Within r²SCAN+rVV10, the band of the Si-O stretch of O bonded to Hf and Si (mixed with the Hf-O stretch of O bonded to Hf and Si; one mode per cell) at the reacting site after the step O-H* + Hf(OiPr)4 → O-Hf(OiPr)3* + iPrOH on alpha-cristobalite SiO₂ (101) surface carrying 4.9 × 10¹⁴ single silanols/cm² (cell area 1.6 nm²) (remark: such values missed their lab check in r2SCAN+rVV10; the product may have lower forms) is found to have a harmonic wavenumber of 1064 cm-1 and a harmonic wavenumber with D in place of H of 1052 cm-1. Within rev-vdW-DF2//r²SCAN+rVV10, the reaction AsCl3(g) → AsCl2* + Cl* (dissociative adsorption) at the two atoms of one dimer (bare Ge and bare Ge) on otherwise H-covered Ge(001)-2×1 (2.56 nm² cell) (remark: not checked against measurements) is found to have an adsorption energy before reaction (negative if bound) of -0.56 eV and a reaction energy (from the separated reactants to the product) of -2.08 eV. the reaction Al(CH3CH(CH2)CH3)3Cl* + Cu* → Al(CH3CH(CH2)CH3)2Cl* + Cu(CH3CH(CH2)CH3)* on Al/Cu-terminated θ-CuAl2(101) was studied in rev-vdW-DF2 (remark: this method puts whole depositions too far uphill; a bond is so stretched that an adsorbate may be little more than its pieces), where its reaction energy (each species adsorbed separately) equals -0.59 eV. the step NH₃* → NH₂* + H* on COD-precovered Ru(0001) (1.3 COD/nm²) (1.59 nm² cell, cod: 1,5-cyclooctadiene) was studied in RPBE//rev-vdW-DF2 (remark: any barrier to entering the layer is left out), where its energy of the transition state relative to the gas-phase reactant equals 0.90 eV. Within B3LYP-D4/C-PCM, the first transition state (TS1) of Si–N bond cleavage by H2O, assisted by NH₃, in the Si(CH₃)(OH)₂-NHSiH₃ cluster model of SiCN in water (3 further explicit waters, etchant at 1 mol/L, associative path; at this point: Si-O forms and H transfer) is found to have a Si-N distance (bond to the leaving group) of 1.738 Å, a magnitude of the imaginary frequency of 661 cm-1, a Si-O distance (forming bond) of 1.982 Å and an angle between the forming bond and the bond to the leaving group of 85 degrees. Within HSE06 band edges on the r²SCAN+rVV10 line-up, a short-circuited Pt(111)/wurtzite AlN(0001)/Pt(111) capacitor (8 cation planes thick, fcc Pt strained to fit the film, abrupt single-domain model, with 1/3 N removed and 1/3 O added for each outermost cation at its top interface, polarized toward the top interface) (remark: this method missed its lab check; an electrode reconstructed) is found to have an electron barrier (interface that the polarization points away from) of 3.57 eV, an electron barrier (interface that the polarization points toward) of 2.76 eV, a hole barrier (interface that the polarization points away from) of 2.07 eV and a hole barrier (interface that the polarization points toward) of 2.88 eV. diffusion of the pair of substitutional S and a vacancy on Al sites along the coincidence interface of Al-terminated θ-CuAl2(001) with TiN(001) (matched at 1:4 surface cells, rotated by 0°, TiN strained by 0.3% and 0.3%) was studied in PBEsol (remark: the same calculation in r2SCAN missed its lab check; an idealized interface), where its migration barrier (along [010]) equals 1.08 eV, its migration barrier (along [-100]) equals 1.08 eV, its migration barrier in the easiest direction minus the bulk's equals 0.22 eV and its migration barrier in the easiest direction minus the bulk's, plus the segregation energy equals -0.31 eV. Within optB86b-vdW on r²SCAN geometries, vacancy-mediated Sc diffusion in Mo₃Al (space group Pm3̄n, No. 223) (Mo-site substitutional–vacancy pair, vacancy also on the Mo site) (remark: not checked against measurements) is found to have a solute-vacancy binding energy (positive if they attract) of 0.70 eV. Within rev-vdW-DF2//r²SCAN+rVV10, EtNH2 adsorbed on bare monoclinic ZrO2(-111) (coverage 0.75 per nm², intact) is found to have an adsorption energy (negative if bound) of -1.42 eV. one Cs atom on free-standing monolayer 1H-WSe2 with a vacancy of one W and three of its Se neighbours (cut from the upper face) was studied in RPBE on r²SCAN+rVV10 geometries (remark: the same calculation in r2SCAN+rVV10 missed its lab check), where its binding energy (at its deepest site, against the free atom, positive if bound) equals 2.09 eV and its energy relative to an adatom on the pristine sheet (at its deepest site) equals -1.47 eV. the Ir(CF₃C(O)CC(CF₃)O)(CO)₂ adsorbate on the Ir(100) slab was studied in rev-vdW-DF2 (remark: this method missed its lab check), where its formation energy (against Ir(s), CH4(g), H2O(g), HF(g) and H2(g)) equals 10.87 eV. CH₃CHNCH₃ adsorbed on the (010) surface of NiSi with mixed Ni/Si termination (lattice parameters b < a < c) was studied in r²SCAN+rVV10//rev-vdW-DF2 (remark: the same calculation in rev-vdW-DF2 missed its lab check), where its adsorption energy (negative if bound) equals -2.61 eV and its formation energy (against CH4(g), NH3(g) and H2(g)) equals 1.30 eV. A Pt-for-In substitution (Pt_{In}) in ZB indium monophosphide (net magnetization 3 μB (q = 0), 2 μB (q = -1)) was studied in HISS (remark: the spin is unsure; such values missed their lab check), where its vertical emission energy if radiative (electron capture at charge 0) equals 0.57 eV, its vertical photoionization energy (electron release from charge -1) equals 1.02 eV, its vertical emission energy if radiative (hole capture at charge -1) equals 0.71 eV and its vertical photoionization energy (hole release from charge 0) equals 1.16 eV. Within r²SCAN on r²SCAN+rVV10 geometries, a Si atom (bonded to N and 3 C) of intact adsorbed trimethyl(pyrrolidino)silane on bare W(110) slab (adsorbed at a surface density of 0.88 × 10¹⁴ per cm²) is found to have a Bader charge of Si (ground state) of 2.84 e. Within r²SCAN ΔSCF on r²SCAN+rVV10 geometries, an O atom (bonded to C and Si; one of 2 alike) of intact adsorbed SiPh(OMe)3 on bare Cu(111) slab (adsorbed at a surface density of 0.67 × 10¹⁴ per cm²) (remark: its lab check passed, but had no case like this; the hole is probably overscreened in this small cell; a charge-transfer final state, so the main line may lie higher) is found to have a core-level O 1s binding energy (from the Fermi level, calibrated to one measured line) of 533.20 eV. the gas-phase reaction Ta(NMe2)5 → Ta(NMe2)4 + NMe2 was studied in a collision-limit estimate on PBE0-D3(BJ) (remark: not checked against measurements), where its log10 of an upper bound on the high-pressure rate constant in s⁻¹ (400 °C) equals 0.2. Within HSE06 on r²SCAN geometries, the recoil ejection of Cl from the surface of initially bare MgO(100), with O replaced by 2 Cl at 0.7 per nm² (primary knock-on atom Cl in the topmost position, 2 Cl–Mg bonds to the slab, directed along the normal toward vacuum, 1.41 nm² cell, 0 K) (remark: not checked against measurements) is found to have a frozen-atom removal energy (to take neutral Cl far away with every atom frozen) of 5.30 eV. Within RPBE on r²SCAN geometries, solute Be atoms in molybdenum monophosphide (space group P6̄m2, No. 187) (chemical-potential range limited by precipitation of the pure elements or by vacancies forming spontaneously, without other compounds as competing phases) (remark: not checked against measurements) is found to have an equilibrium activation energy of diffusion as an interstitial, from its most stable site (Mo-rich) of 2.97 eV and an equilibrium activation energy of diffusion as an interstitial, from its most stable site (P-rich) of 1.86 eV. the reaction Si2H6* → 2 SiH3* on Si-terminated PtSi(011) (axes b < a < c) precovered with 17.7 Pt per nm² (1.58 nm² cell) was studied in RPBE//rev-vdW-DF2 (remark: a bond is so stretched that an adsorbate may be little more than its pieces; only an estimate, as no saddle converged; a reactant or product has no intact minimum), where its reverse activation barrier from the separately adsorbed products equals 3.22 eV. the product complex of the gas-phase protolysis NiClI + HI → NiI2 + HCl (triplet) was studied in PW6B95-D3(BJ)//ωB97X-D3(BJ) (remark: not checked against measurements), where its enthalpy at 298 K relative to the separated reactants equals -51.5 kJ/mol. the protolytic elimination of HCl from GeClI₃ + HI to form GeI₄ in the gas phase was studied in transition-state theory with Eckart tunneling on CCSD(T)//ωB97X-D3(BJ) (remark: the same calculation in ωB97M-V missed its lab check on rates; its basis overbinds saddles with such heavy atoms, so the barrier is probably too low), where its log10 of the rate constant in cm³ molecule⁻¹ s⁻¹ (100 °C, high-pressure limit) equals -34.2, its log10 of the rate constant in cm³ molecule⁻¹ s⁻¹ (200 °C, high-pressure limit) equals -29.8, its log10 of the rate constant in cm³ molecule⁻¹ s⁻¹ (300 °C, high-pressure limit) equals -27.0 and its log10 of the rate constant in cm³ molecule⁻¹ s⁻¹ (400 °C, high-pressure limit) equals -24.9. Within r2SCAN, a Ga atom (bonded to 4 O; 3.32 Å from the defect) at an O vacancy holding one H (charge +1; as H on metal; the missing O was bonded to 4 In; nearest metals In at 2.1 Å, In at 2.1 Å, In at 2.4 Å, In at 2.5 Å and Ga at 3.4 Å) in indium gallium oxide (amorphous, 2 In per 1 Ga) (remark: such values missed their lab check; a learned potential made the glass) is found to have a quadrupole coupling C_Q of ⁷¹Ga of 23.9 MHz and a field-gradient asymmetry η of 0.61. gaseous Cu(acac)(py) (name: (acetylacetonato)(pyridine)copper) was studied in r²SCAN-D4//ωB97X-D3(BJ) (remark: not checked against measurements), where its adiabatic electron affinity equals 0.50 eV and its anion vertical detachment energy equals 0.62 eV. Within HSE06 on r²SCAN geometries, a Ga atom (bonded to 4 O; 2.22 Å from the defect) at interstitial H (charge -1; as H on metal; nearest metals Zn at 1.6 Å, Ga at 2.2 Å, Ga at 2.6 Å, Ga at 3.0 Å and Zn at 3.1 Å) in amorphous In-Ga-Zn oxide (In:Ga:Zn = 1:1:4) (remark: such values missed their lab check; a learned potential made the glass; usually not the lowest form at this charge; includes a lasting rearrangement of the glass) is found to have a quadrupole coupling C_Q of ⁷¹Ga of 31.7 MHz.